r2SCAN+SOC run on silver chromium tantalum sulfide AgCrTaS₄ (Imma) finished: mL(Ta) with spins along the c direction = -0.053 μ_B, orbital magnetic moment of tantalum with spins along the b axis = -0.050 μ_B
HSE06+SOC run on barium lanthanum oxide Ba₃La₄O₉ (R3), n-type carriers finished: S at carrier concentration 1e+21 cm⁻³ and T = 300 K = 8 uV/K
r2SCAN+SOC run on sodium niobium sulfide NaNbS₂ (P6₃/mmc), holes in the valence band (remark: The undoped crystal's own electrons and holes change the coefficient by 10 μV/K or more up to 10¹⁹ per cm³ at 900 K, and the second set's often at heavier doping and lower temperature too. Those values hang on the gap, and on giving electrons and holes the same relaxation time. r2SCAN usually makes a gap too narrow. HSE06 gives these bands a gap of 1.12 eV) finished: maximum PF/τ at 600 K with a Seebeck coefficient of at least 100 μV/K in magnitude = 12 ×10¹⁰ W/(m K² s)
r2SCAN with HSE06 band edges run on Cu₂CdSiSe₄ (Pmn2₁), Mg_{Cu} defect, in the growth that favours it most (remark: further charges may be stable) finished: formation energy in the -1 charge state with the Fermi level at the valence band maximum = 3.57 eV